First-principles data

## the gas-phase reaction HN(CH3)2 + Si(NH2)4 → NH3 + Si(NH2)3(N(CH3)2), second reactant: a molecular model of an amino group; surface modeled: silicon nitride
PBE0-D3(BJ)//ωB97X-D3(BJ) results
remark: not checked against measurements; part of the path wasn't followed, so the barrier may be higher
activation enthalpy at 298 K relative to the separated reactants on the singlet surface: 90.8 kJ mol⁻¹

## sapphire (alumina), N substituting for O paired with C substituting for O, charge +2, spin 1/2, about C1 symmetry, nucleus: Al with 5 O at 1.86 to 2.00 Å and 1 N at 1.96 Å, 2.86 Å from the atom with the most spin
r²SCAN on HSE06 geometries results
N↑ − N↓ in the atom's Voronoi cell: 0.011 electrons

## the gas-phase reaction SnCl3(NEtMe) → SnCl3 + NEtMe
ωB97M(2)//PBE0-D3(BJ) results
remark: not checked against measurements
BDE_298: 258.1 kJ mol⁻¹

## alpha-quartz germanium dioxide (P3_121, No. 152), Ti substituting for Ge, each chemical potential set to the energy per atom of the pure element
rev-vdW-DF2 with HSE06 band edges results
remark: not checked against measurements
midgap formation energy: -4.23 eV
defect charge state q (E_F at midgap): 0.00 e

## cubic Ir (iridium) (Fm-3m, No. 225), under equibiaxial tensile strain in the (110) plane, relaxed along the normal
DFT (PBEsol) results
average in-plane true stress at 0.8% biaxial strain: 6.39 GPa
average in-plane true stress at 2% biaxial strain: 15.1 GPa
average in-plane true stress at 4% biaxial strain: 27.3 GPa
average in-plane true stress at 6% biaxial strain: 36.8 GPa

## polar Pca2₁ phase of Hf0.5Zr0.5O2 with 6.25 cat.% Mg and compensating vacancies on 3.12% of O sites, (001) film, +2% biaxial strain, Hf15Zr15Mg2O62 SQS cell, single domain, axis 1 = long axis, axis 3 ∥ P (fluorite reference)
r2SCAN meta-GGA results
remark: not checked against measurements
piezoelectric strain coefficient d33,f of a clamped thin film, normal to the film plane: -3.91 pm/V

## gas-phase dissociative electron attachment e⁻ + Si(nPr)(OMe)2 → Si(OMe)2 + nPr⁻
PBE0-D3(BJ)//ωB97X-D3(BJ) results
remark: not checked against measurements
0 K thermochemical threshold energy: 1.83 eV

## cubic RuAl (ruthenium aluminide) (Pm-3m, No. 221), sheared along [100] on (001), cell otherwise free to relax
r2SCAN meta-GGA results
remark: past the first instability in r2SCAN
d_min(Ru–Al) at peak stress (neighbor pairs of the unstrained lattice): 2.42 Å
d_max(Ru–Al) at peak stress over pairs that are neighbors at zero strain: 2.88 Å
shortest Ru–Ru bond length at peak stress among bonds present in the unstrained crystal: 2.91 Å
d_max(Ru–Ru) at peak stress over the neighbour pairs of the undeformed lattice: 3.16 Å
shortest Al–Al bond length at peak stress among bonds present in the unstrained crystal: 2.91 Å
d_max(Al–Al) at peak stress over the neighbour pairs of the undeformed lattice: 3.16 Å

## Y-doped wurtzite Al0.75Sc0.25N with Y on 8.33% of cation sites, (0001)-oriented film at 0% epitaxial strain, biaxial, one Al32Sc12Y4N48 special quasirandom structure, uniform switching through the hexagonal layered (h-BN-type) phase
HSE06 on r²SCAN+rVV10 geometries results
calculated band-gap energy (at the transition state): 2.6 eV

## interfacial N at coincident W(001)/TiN(001), one solute per 0.80 nm² of interface, lattice-matched at 8:9 surface cells with a 45° twist, mismatch strain of -0.2% and -0.2% taken up by TiN
r2SCAN meta-GGA results
remark: not checked against measurements; an idealized interface, with no sites tried inside the TiN
free-surface segregation energy from an interstitial site in bulk W (negative if bound), solute on the TiN fracture surface: -0.34 eV

## Si(NH2)3-N(SiH3)2 + 2 HF reaction in water (Si–N cleavage, silicon nitride cluster model), explicit solvation by 3 extra waters, 1 molar etchant in preassociated form, associative channel
LC-ωPBE-D3(BJ)/SMD//B3LYP-D4 results
remark: this method missed its lab check; probably overstates the barrier, as another protonated group would leave first; another path, with a much lower barrier, may be taken instead; ωB97M-V's Si-N barriers are far below those from measured etch rates
ΔG‡(25 °C, largest rise from reactants or any earlier minimum): 75.6 kJ mol⁻¹
common logarithm of the transition-state theory (TST) rate per bond per second with 1 molar pre-associated etchant at 25 °C: -0.5

## gas-phase dissociative ionization e⁻ + InH2(NHtBu) → InH(NHtBu)⁺ + H + 2 e⁻
ωB97M-V//ωB97X-D3(BJ) results
remark: not checked against measurements
0 K thermochemical threshold energy: 9.26 eV

## decomposition of surface-bound SiH2CH2CHCH2 to surface-bound CH2CHCH2 and SiH2 on silicon-terminated NiSi2(111)
r²SCAN+rVV10//rev-vdW-DF2 results
remark: the same calculation in rev-vdW-DF2 missed its lab check; no saddle, as the path falls straight to the products
barrier along the proposed path, relative to the adsorbed reactant: 1.05 eV

## pair of neutral Zr and Ba atoms in vacuum, lowest state found, referenced to the free atoms
scalar-relativistic r²SCAN results
remark: not checked against measurements
potential energy of interaction with the atoms 0.8 Å apart: 636.6 eV
potential energy of interaction with the atoms 0.9 Å apart: 409.8 eV
potential energy of interaction with the atoms 1 Å apart: 273.1 eV

## sinoite (disilicon dinitride oxide), Cu substituting for Si
r2SCAN meta-GGA results
nearest-neighbour Cu–O distance, charge state +1: 1.79 Å
displacement of Cu from the lattice site in charge state +1: 0.13 Å
nearest-neighbour Cu–O distance, charge state -1: 1.83 Å
displacement of Cu from the lattice site in charge state -1: 0.18 Å
nearest-neighbour Cu–O distance, charge state -2: 1.85 Å
displacement of Cu from the lattice site in charge state -2: 0.22 Å

## gas-phase CoI(CO)2⁺ production via e⁻ + CoI(CO)3 → CoI(CO)2⁺ + CO + 2e⁻
B2GP-PLYP-D3(BJ)//ωB97X-D3(BJ) results
remark: not checked against measurements; a ground state's spin is unsure; an electronic state is unsure
0 K thermochemical threshold energy: 10.17 eV

## Cu2O(100) with 5.6 bridging OH per nm² (a model of copper's native oxide), tricarbonyl(trimethylenemethane)ruthenium adsorbed on a full inhibitor layer of acetic acid (bound by AcOH + OH* → C2H3O2* + H2O; 5.6 per nm²), 1.43 nm² cell, gas at 10 Pa
transition-state theory on optB88-vdW//r²SCAN+rVV10 results
remark: not checked against measurements; with estimated vibrations
log10(equilibrium coverage) of the molecularly adsorbed species at 250 °C, as a fraction of sites and with reactions neglected: -9.0

## zinc blende AlN co-doped with 12.5% Ca and 12.5% Ge on the cation sites, zero stress, one Al36Ca6Ge6N48 special quasirandom structure (SQS)
r²SCAN+rVV10 results
remark: not checked against measurements
unit-cell dimension a: 4.476 Å

## V_O + 2 H near the m-HfO2(001)/a-SiO2 interface, at a depth of 1.5 Å in monoclinic HfO2 from interface 1
TASK results
remark: one site in one model; a metastable level in HSE06; the same calculation in HSE06 missed its lab check
defect level (+2/+1) measured from the valence band edge of monoclinic HfO2: 4.41 eV
defect level (+1/0) measured from the valence band edge of monoclinic HfO2: 2.09 eV

## ZnO (P63mc) with In on 2.08% of the Zn sites (8.8×10²⁰ cm⁻³), periodic array of neutral dopants, at the undoped r2SCAN lattice, no spin-orbit coupling
HSE06 on r²SCAN geometries results
remark: not checked against measurements
folding-corrected band slope dE/dk at the Fermi surface relative to the undoped band's: 1.01
fraction of spectral weight remaining in the unfolded band at the Fermi surface (FS): 93 %
In-projected weight of the band at E_F: 6.7 %
projection of the pristine host band onto the atom the dopant replaces, at the Fermi surface: 1.0 %

## monoclinic As2Se3 (arsenic triselenide) (C2/m, No. 12), Sb substituting for Se, Wyckoff letter i, multiplicity 4, first shell of 3 As, mean neighbour distance 2.58 Å, atoms exchanged with the pure elements
r²SCAN+rVV10 with HSE06 band edges results
remark: not checked against measurements
midgap formation energy: 0.91 eV
defect charge state q (E_F at midgap): -1 e

## OSiO* -> SiO* + O* on δ-Ni2Si(100) with Ni termination, in the b < a < c setting
r²SCAN+rVV10//rev-vdW-DF2 results
remark: not checked against measurements
reaction energy relative to isolated adsorbed species, without coadsorbate interactions: 0.37 eV

## fcc aluminum, substitutional Ru
RPBE results
remark: the same calculation in PBEsol missed its lab check
relaxation volume: -10.5 Å³
strain derivative of the formation energy under tensile biaxial strain in the (111) plane: 53 meV/%
formation energy change per unit tensile strain under [100] uniaxial stress: 15 meV/%

## a-InGaZnO4 (cooling rate 3 K/ps), O atom (bonded to 1 In, 1 Ga and 2 Zn at 1.90 to 2.25 Å), quenched structure 2, no defects
r²SCAN with semicore states results
remark: such values missed their lab check; a learned potential made the glass
¹⁷O C_Q: -2.45 MHz